DFT results

When In3AlAs2Sb2 (Cmm2) is calculated with SevenNet-l3i5 (machine-learned potential), the lowest zone-centre optic mode frequency (negative when imaginary) is 41.39 cm-1.
We ran MACE-MPA-0 (machine-learned potential) on Ga2BiSbO8 (Cmmm, No. 65) and found that its lowest zone-centre optic mode frequency (negative when imaginary) is 99.78 cm-1.
We ran r2SCAN meta-GGA on CsRbTeF6 (P3, No. 143) ((0001)-plane biaxial strain: -1%) and found that its lowest zone-centre optic mode frequency (negative when imaginary) is 45.50 cm-1, its average high-frequency dielectric constant is 2.374, its n_∞ (orientational average) is 1.541 and its double refraction (n_e − n_o) is -0.053.
When RbAlSi (P6_3/mmc, No. 194) (at the lattice parameters of KAlSi) is calculated with DFT (PBEsol), the lowest zone-centre optic mode frequency (negative when imaginary) is 62.17 cm-1.
When Sr2RhAl (R3m, No. 160) is calculated with PET-OMat-S (machine-learned potential), the lowest zone-centre optic mode frequency (negative when imaginary) is 98.93 cm-1.
When InAl2BP4 (R3m, No. 160) is calculated with DFT (PBEsol), the lowest zone-centre optic mode frequency (negative when imaginary) is 54.37 cm-1, the average lattice thermal conductivity at 300 K is 6.393 W m⁻¹ K⁻¹, the 300 K lattice thermal conductivity (LTC) transverse to the c axis is 7.545 W m⁻¹ K⁻¹ and the lattice thermal conductivity (κ_xx + κ_yy + κ_zz)/3 at 300 K with one isotope per element is 6.399 W m⁻¹ K⁻¹.
We ran DFT (PBEsol) on GaNbO4 (I-4, No. 82) (at the lattice parameters of GaVO4) and found that its lowest zone-centre optic mode frequency (negative when imaginary) is 85.76 cm-1, its average high-frequency dielectric constant is 2.748, its n_∞ (orientational average) is 1.658 and its double refraction (n_e − n_o) is 0.003.
We ran HISS on NaCaLaCl6 (P3) and found that its lowest zone-centre optic mode frequency (negative when imaginary) is 64.75 cm-1.
When Pd4Si (Cmmm) is calculated with PET-MAD-S 1.6 (machine-learned potential), the lowest zone-centre optic mode frequency (negative when imaginary) is 83.17 cm-1.
We ran HSE06 hybrid DFT on Ta2NbNi (P4/mmm, No. 123) and found that its lowest zone-centre optic mode frequency (negative when imaginary) is 93.07 cm-1.
We ran r2SCAN meta-GGA on Hg5S2Se3 (I-4m2) and found that its lowest zone-centre optic mode frequency (negative when imaginary) is 13.33 cm-1.
We ran r2SCAN meta-GGA on Ga4NAs2Sb (I-42m, No. 121) (at 0.5 GPa) and found that its lowest zone-centre optic mode frequency (negative when imaginary) is 84.97 cm-1.
When NbVN2 (P3m1, No. 156) is calculated with HSE06 hybrid DFT, the lowest zone-centre optic mode frequency (negative when imaginary) is 125.8 cm-1.
When BeZn3Te4 (I-42m, No. 121) ((001)-plane biaxial strain: -1%) is calculated with r2SCAN meta-GGA, the lowest zone-centre optic mode frequency (negative when imaginary) is 63.28 cm-1, the average high-frequency dielectric constant is 7.606, the n_∞ (orientational average) is 2.758 and the double refraction (n_e − n_o) is 0.012.
When Ti4GaPb (P-6m2, No. 187) is calculated with PET-MAD-S 1.6 (machine-learned potential), the lowest zone-centre optic mode frequency (negative when imaginary) is 55.69 cm-1.
We ran r2SCAN meta-GGA on Nb4Rh4Sn3Sb (P-43m, No. 215) ((111)-plane biaxial strain: -0.5%) and found that its lowest zone-centre optic mode frequency (negative when imaginary) is 73.63 cm-1.